Computed values

We ran r2SCAN meta-GGA on orthorhombic TaMn2B4 [No. 71] and found that its ρ_calc is 8.99 g/cm^3, its energy relative to competing phases is -13 meV/atom, its E_coh is 6.20 eV per atom and its total density of states (TDOS) at EF is 0.24 per eV per atom.

Experimentally, SnSe (Pnma) has a density of 6.18 g/cm³ (theoretical (fully dense) density) and a cohesive energy of 619 kJ/mol (heats of formation). When β-stannous selenide is calculated with r²SCAN+rVV10, the ρ_calc is 6.21 g/cm^3, the energy relative to competing phases is 20 meV/atom and the E_coh is 3.54 eV per atom.

When orthorhombic Zr2Ru5Si3 [No. 36] is calculated with r2SCAN meta-GGA, the ρ_calc is 8.65 g/cm^3, the energy relative to competing phases is 50 meV/atom, the E_coh is 6.42 eV per atom and the total density of states (TDOS) at EF is 0.62 per eV per atom.

In experiments on RhAsSe (pyrite type, Pa-3), the density is 8.16 g/cm³ (298 K, X-ray density). When orthorhombic RhAsSe [No. 61] is calculated with r2SCAN meta-GGA, the ρ_calc is 7.87 g/cm^3, the energy relative to competing phases is 17 meV/atom and the E_coh is 4.26 eV per atom.

When monoclinic PdTe5 [No. 10] is calculated with r2SCAN meta-GGA, the ρ_calc is 6.97 g/cm^3, the energy relative to competing phases is 33 meV/atom, the E_coh is 2.71 eV per atom and the total density of states (TDOS) at EF is 0.38 per eV per atom.

We ran r2SCAN meta-GGA on cubic Sc3CdN [No. 221] and found that its ρ_calc is 4.91 g/cm^3, its energy relative to competing phases is -99 meV/atom, its E_coh is 4.71 eV per atom and its total density of states (TDOS) at EF is 0.16 per eV per atom.

We ran r²SCAN+rVV10 on orthorhombic TiVP [No. 62] and found that its ρ_calc is 5.30 g/cm^3, its E_coh is 5.40 eV per atom and its total density of states (TDOS) at EF is 0.411 per eV per atom.

When tetragonal Y2O2Te (yttrium oxytelluride) [No. 139] is calculated with r²SCAN+rVV10, the ρ_calc is 5.91 g/cm^3, the energy relative to competing phases is -128 meV/atom and the E_coh is 6.68 eV per atom.

As measured, La2NiO4 (Fmmm) has a density of 7.02 g/cm³ (powder, 298 K, from literature cell parameters, X-ray density). We ran r²SCAN+U on LTO La2NiO4 and found that its ρ_calc is 6.96 g/cm^3 and its energy relative to competing phases is 10 meV/atom.

As measured, SnTe (Fm-3m) has a cohesive energy of 568 kJ/mol (heats of formation). As measured, SnTe (β, cubic, Fm-3m) has a density of 6.445 g/cm³. We ran r²SCAN+rVV10 on rhombohedral SnTe (stannous telluride) [No. 160] and found that its ρ_calc is 6.40 g/cm^3, its energy relative to competing phases is -40 meV/atom and its E_coh is 3.27 eV per atom.

In the lab, Mg2FeH6 (Fm-3m) shows a density of 2.72 g/cm³. We ran r2SCAN meta-GGA on Mg2FeH6 [Fm-3m] and found that its ρ_calc is 2.88 g/cm^3, its energy relative to competing phases is -132 meV/atom and its E_coh is 2.78 eV per atom.

When tetragonal CaBe2N2 [No. 140] is calculated with r2SCAN meta-GGA, the ρ_calc is 2.73 g/cm^3, the energy relative to competing phases is -92 meV/atom and the E_coh is 5.13 eV per atom.